Simulation summary

- Ge vacancy near the SiO₂/strained Si₀.₇₅Ge₀.₂₅(001) interface (in-plane lattice parameter of Si), 2.1 Å deep in Si₀.₇₅Ge₀.₂₅ from interface 1, site coordinated by 1 Ge and 3 Si: HSE (remark: one site in one model; the defect moves or rebonds away from this site; includes a wider rearrangement of the stack; not converged with the cell's size; this method missed its lab check) effective correlation energy U (charge +1) 0.08 eV